DFT results

At the PBEsol+DMFT level, Hf<sub>2</sub>Mn (I4/mmm, no. 139) shows a long-time d-shell moment in the paramagnet (maximum over sites) of 0.555 μ_B, a maximum instantaneous local moment of a d shell of 1.877 μ_B and a quasiparticle mass renormalization of 1.269.
At the PBEsol+DMFT level, Cr<sub>3</sub>Se<sub>4</sub> (P-1, no. 2) ((001) plane strained biaxially by +3%, remaining dimensions unchanged) shows a long-time d-shell moment in the paramagnet (maximum over sites) of 3.539 μ_B and a maximum instantaneous local moment of a d shell of 3.740 μ_B.
According to PBEsol+DMFT, CoPt<sub>4</sub> (I4/mmm, no. 139) ((001) plane strained biaxially by +1.6%, remaining dimensions unchanged) has a long-time d-shell moment in the paramagnet (maximum over sites) of 1.472 μ_B, a maximum instantaneous local moment of a d shell of 1.854 μ_B and a quasiparticle mass renormalization of 2.231.
At the PBEsol+DMFT level, Ca<sub>2</sub>MnO<sub>3</sub>Br (P4/nmm, no. 129) (remark: not the ground state) shows a long-time d-shell moment in the paramagnet (maximum over sites) of 3.813 μ_B and a maximum instantaneous local moment of a d shell of 3.901 μ_B.
According to PBEsol+DMFT, ZrTiMn<sub>2</sub>Co<sub>2</sub> (Pc, no. 7) has a long-time d-shell moment in the paramagnet (maximum over sites) of 0.779 μ_B, a maximum instantaneous local moment of a d shell of 2.160 μ_B and a quasiparticle mass renormalization of 1.572.
At the PBEsol+DMFT level, TiCrP (P-62m, no. 189) shows a long-time d-shell moment in the paramagnet (maximum over sites) of 0.257 μ_B, a maximum instantaneous local moment of a d shell of 1.920 μ_B and a quasiparticle mass renormalization of 1.278.
According to PBEsol+DMFT, RuWMoO<sub>8</sub> (Cm, no. 8) (-0.75% biaxial strain parallel to (100)) has a long-time d-shell moment in the paramagnet (maximum over sites) of 0.312 μ_B, a maximum instantaneous local moment of a d shell of 1.580 μ_B and a quasiparticle mass renormalization of 1.233.
At the PBEsol+DMFT level, tetragonal Mo2B (I4/mcm) (-0.5% uniaxial strain along [001]) shows a long-time d-shell moment in the paramagnet (maximum over sites) of 0.112 μ_B, a maximum instantaneous local moment of a d shell of 1.736 μ_B and a quasiparticle mass renormalization of 1.100.
At the PBEsol+DMFT level, Nb<sub>2</sub>MoO<sub>6</sub> (P-31c, no. 163) shows a long-time d-shell moment in the paramagnet (maximum over sites) of 1.404 μ_B and a maximum instantaneous local moment of a d shell of 2.060 μ_B.
At the PBEsol+DMFT level, L21 MnIr<sub>2</sub>Si shows a long-time d-shell moment in the paramagnet (maximum over sites) of 3.761 μ_B and a maximum instantaneous local moment of a d shell of 3.883 μ_B.
According to PBEsol+DMFT, CrMn2Ni (Fm-3m) has a long-time d-shell moment in the paramagnet (maximum over sites) of 3.274 μ_B and a maximum instantaneous local moment of a d shell of 3.503 μ_B.
According to PBEsol+DMFT, ZrFeS<sub>2</sub> (Pmma, no. 51) (remark: not the ground state) has a long-time d-shell moment in the paramagnet (maximum over sites) of 2.749 μ_B and a maximum instantaneous local moment of a d shell of 2.863 μ_B.
At the PBEsol+DMFT level, La3Ru2Ge3 (C2/m) shows a long-time d-shell moment in the paramagnet (maximum over sites) of 0.047 μ_B, a maximum instantaneous local moment of a d shell of 1.474 μ_B and a quasiparticle mass renormalization of 1.056.
According to PBEsol+DMFT, BeFe<sub>2</sub>Si (Fm-3m, no. 225) has a long-time d-shell moment in the paramagnet (maximum over sites) of 0.361 μ_B, a maximum instantaneous local moment of a d shell of 1.637 μ_B and a quasiparticle mass renormalization of 1.496.
According to PBEsol+DMFT, Mg<sub>2</sub>MnN<sub>3</sub> (P-1, no. 2) (-2% axial strain in the [001] direction) has a long-time d-shell moment in the paramagnet (maximum over sites) of 0.806 μ_B, a maximum instantaneous local moment of a d shell of 1.947 μ_B and a quasiparticle mass renormalization of 2.198.
At the PBEsol+DMFT level, Ca<sub>2</sub>MgCo<sub>2</sub> (Immm, no. 71) shows a long-time d-shell moment in the paramagnet (maximum over sites) of 0.655 μ_B, a maximum instantaneous local moment of a d shell of 1.413 μ_B and a quasiparticle mass renormalization of 2.153.
According to PBEsol+DMFT, YFeIn<sub>5</sub> (P4/mmm, no. 123) has a long-time d-shell moment in the paramagnet (maximum over sites) of 1.075 μ_B, a maximum instantaneous local moment of a d shell of 2.000 μ_B and a quasiparticle mass renormalization of 1.952.
According to PBEsol+DMFT, VIr<sub>4</sub>Si<sub>5</sub> (P3m1, no. 156) has a long-time d-shell moment in the paramagnet (maximum over sites) of 0.219 μ_B, a maximum instantaneous local moment of a d shell of 1.779 μ_B and a quasiparticle mass renormalization of 1.095.
According to PBEsol+DMFT, MgRu<sub>4</sub>Ga<sub>3</sub> (R-3m, no. 166) has a long-time d-shell moment in the paramagnet (maximum over sites) of 0.281 μ_B, a maximum instantaneous local moment of a d shell of 1.508 μ_B and a quasiparticle mass renormalization of 1.292.
At the PBEsol+DMFT level, Mn2Fe3GaS8 (R-3m) shows a long-time d-shell moment in the paramagnet (maximum over sites) of 3.953 μ_B and a maximum instantaneous local moment of a d shell of 4.070 μ_B.
According to PBEsol+DMFT, Mn<sub>2</sub>MoN (R3m, no. 160) (+1% biaxial strain parallel to (11-20)) has a long-time d-shell moment in the paramagnet (maximum over sites) of 1.333 μ_B, a maximum instantaneous local moment of a d shell of 2.408 μ_B and a quasiparticle mass renormalization of 2.226.
According to PBEsol+DMFT, SnCu<sub>2</sub>SeS<sub>2</sub> (C2/m, no. 12) has a long-time d-shell moment in the paramagnet (maximum over sites) of 0.038 μ_B, a maximum instantaneous local moment of a d shell of 0.523 μ_B and a quasiparticle mass renormalization of 1.011.
At the PBEsol+DMFT level, Mn2IrCo2PdGa2 (P-4m2) (at 2 GPa) shows a long-time d-shell moment in the paramagnet (maximum over sites) of 3.653 μ_B and a maximum instantaneous local moment of a d shell of 3.797 μ_B.
At the PBEsol+DMFT level, ScMnRuGe<sub>2</sub> (I-4m2, no. 119) (cell parameters taken from YMnRuGe<sub>2</sub>) shows a long-time d-shell moment in the paramagnet (maximum over sites) of 2.856 μ_B and a maximum instantaneous local moment of a d shell of 3.166 μ_B.
According to PBEsol+DMFT, WVSTe<sub>3</sub> (P3m1, no. 156) has a long-time d-shell moment in the paramagnet (maximum over sites) of 0.775 μ_B, a maximum instantaneous local moment of a d shell of 2.012 μ_B and a quasiparticle mass renormalization of 1.675.
At the PBEsol+DMFT level, PdTa2O6 (P42/mnm) shows a long-time d-shell moment in the paramagnet (maximum over sites) of 1.606 μ_B and a maximum instantaneous local moment of a d shell of 1.718 μ_B.
At the PBEsol+DMFT level, NbNi2Al5 (I4/mmm) shows a long-time d-shell moment in the paramagnet (maximum over sites) of 0.073 μ_B, a maximum instantaneous local moment of a d shell of 1.693 μ_B and a quasiparticle mass renormalization of 1.085.
At the PBEsol+DMFT level, IrCuO<sub>4</sub> (I4<sub>1</sub>md, no. 109) shows a long-time d-shell moment in the paramagnet (maximum over sites) of 0.015 μ_B, a maximum instantaneous local moment of a d shell of 0.443 μ_B and a quasiparticle mass renormalization of 1.003.
According to PBEsol+DMFT, Ir<sub>8</sub>Ni (I4/mmm, no. 139) has a long-time d-shell moment in the paramagnet (maximum over sites) of 0.113 μ_B, a maximum instantaneous local moment of a d shell of 1.070 μ_B and a quasiparticle mass renormalization of 1.060.
At the PBEsol+DMFT level, CrFeCo<sub>4</sub>Al<sub>2</sub> (R-3m, no. 166) shows a long-time d-shell moment in the paramagnet (maximum over sites) of 2.524 μ_B and a maximum instantaneous local moment of a d shell of 2.921 μ_B.
At the PBEsol+DMFT level, MnFeCo<sub>6</sub> (Cmmm, no. 65) shows a long-time d-shell moment in the paramagnet (maximum over sites) of 1.243 μ_B, a maximum instantaneous local moment of a d shell of 2.407 μ_B and a quasiparticle mass renormalization of 2.037.
At the PBEsol+DMFT level, molybdenum diphosphide (MoP<sub>2</sub>) (Cmc2<sub>1</sub>, no. 36) shows a long-time d-shell moment in the paramagnet (maximum over sites) of 0.051 μ_B, a maximum instantaneous local moment of a d shell of 1.706 μ_B and a quasiparticle mass renormalization of 1.079.